{"formula": "clean (110) face of InP", "case": "reaction Bi (adatom) + P (top layer) → Bi (top layer) + P (adatom) (an adatom's exchange into the top layer), 1.47 nm² cell", "xc": "r²SCAN+rVV10", "remark": "not checked against measurements", "forward reaction barrier, Ea,fwd [eV]": 1.19, "activation energy of the reverse reaction starting from an intermediate [eV]": 0.46}
{"formula": "Si(100)-(2×1) passivated with one Cl per dimer atom (two per dimer)", "case": "etch step (*Ge)(*Si)(*SiCl)SiCl + Cl(g) → (*Si)(*SiCl)SiCl2 + *Ge• (Cl• breaking the Si-Ge back bond, from the Si side; Ge in place of one of the site's Si neighbours), 1.18 nm² cell", "xc": "HSE06-D3(BJ)//r²SCAN+rVV10", "remark": "this method missed its lab check on barriers; its electronic state is in doubt; other bonds change too; semilocal DFT tends to lower or remove radicals' barriers; the etchant has already bound at the start; the path was followed in a higher electronic state; the saddle may be that of another motion", "activation barrier from an intermediate [eV]": 0.51, "max_(i<j) (Ej − Ei) along the reaction path [eV]": 0.51}
{"formula": "fluorinated rutile SnO2(110), with 4.7 terminal F and 4.7 bridging F per nm²", "case": "etch step *SnF + *O + HF(g) + H2O(g) → *SnF-F + *O-H + H2O(g), where F is shared with Sn and Sn (HF splitting its H-F bond over SnF and O, with H2O as the proton's relay), 1.29 nm² cell", "xc": "ωB97M-V//r²SCAN+rVV10", "remark": "not checked against measurements; a barrierless path may exist; a higher saddle may lie on the way; sensitive to the slab's thickness; the products lie above the transition state; the saddle covers only a later part of the step", "activation barrier relative to the initial state [eV]": 0.15, "transition-state energy relative to the separated reactants [eV]": -0.96}
{"formula": "low-cristobalite SiO2(101) carrying 4.9 single (Q³) SiOH groups per 100 Å²", "case": "reaction OH* + phenol → OPh* + H2O (surface group's replacement), 1.63 nm² cell", "xc": "HSE06-D3(BJ)//r²SCAN+rVV10 with a ωB97M-V cluster correction", "remark": "not checked against measurements", "energy barrier relative to the adsorbed reactants [eV]": 1.64, "transition-state energy relative to the separated reactants [eV]": 0.64, "reverse barrier from the adsorbed products [eV]": 1.17}
{"formula": "bare Cu(111) surface", "case": "reaction Pt(MeCp)Me3 → Pt(MeCp)Me2* + Me* (dissociative adsorption), 0.88 nm² cell", "xc": "rev-vdW-DF2//r²SCAN+rVV10", "remark": "r2SCAN+rVV10 missed its lab check on barriers; a higher saddle may lie on the way; crowded by its periodic images", "activation barrier relative to the adsorbed state [eV]": 0.14, "transition-state energy relative to the separated reactants [eV]": -0.20, "ΔE‡_overall, largest rise from any state to a subsequent one [eV]": 0.14}
{"formula": "(0001) surface of GaN, hydrogen-terminated away from the reaction site", "case": "reaction NH3(g) + C2H5* → NH2* + C2H6(g) (exchange with a surface group; the molecule's H atom bonds to the surface group's C atom, and the rest of the molecule stays on the surface) at a surface Ga atom, H on three top atoms in four, a neighbouring Ga bears H, 1.05 nm² cell", "xc": "HSE06-D3(BJ)//r²SCAN+rVV10", "remark": "not checked against measurements; the barrier may be largely the molecule's release from another site", "activation barrier relative to the adsorbed state [eV]": 1.62, "transition-state energy relative to the separated reactants [eV]": -0.32, "reverse barrier from the adsorbed products [eV]": 0.35}
{"formula": "amorphous Si2N2O with 1.7 × 10¹⁴ NH2/cm², 3.4 × 10¹⁴ OH/cm² and 3.4 × 10¹⁴ NH/cm²", "case": "etch step (*NH)(*O)SiF2 + HCl(g) → (*O)SiClF2···*NH2 (HCl adding across the Si-N back bond; once the site has reacted with 1 HF), at the Si that starts bonded to F at 1.58, F at 1.60, O at 1.62 and N at 1.68 Å, 1.18 nm² cell", "xc": "r²SCAN+rVV10", "remark": "this method missed its lab check on barriers; a higher saddle may lie on the way; a proton is already shared or passed in the adsorbed state; its edge-sharing tetrahedra may be unusually reactive; one patch of a glass that a learned potential made; one site of one small amorphous model; other bonds change too; the saddle covers only a later part of the step; the surface is metastable, as it has a lower form", "activation barrier relative to the adsorbed reactants [eV]": 0.81}
{"formula": "Ru(0001) with 1.0 O per nm² on its terrace", "case": "etch step *RuO3 + *O → RuO4(g) (the Ru is an adatom, and takes O from the terrace), 1.01 nm² cell", "xc": "RPBE//r²SCAN+rVV10", "remark": "not checked against measurements; a higher saddle may lie on the way; the saddle may be that of another motion", "ΔE‡ [eV]": 1.19}